First-principles data

With r2SCAN with semicore states, we obtain for an O atom (bonded to 1 Ga and 2 Zn at 1.81 to 1.99 Å) in low-density a-InGaZnO4 (ρ = 4.75 g/cm³) (defect-free, quenched sample 6) (remark: such values missed their lab check; a learned potential made the glass) a ¹⁷O quadrupolar coupling constant C_Q of 5.40 MHz.